Simulation summary

When Sn2F3Cl [Cmcm] is calculated with r2SCAN+SOC, the CBM effective mass is 0.57 m_e.
We ran LDA (VWN) on Hf3Rh3Ni2B [P-62m] and found that its calculated band-gap energy is 0.00 eV.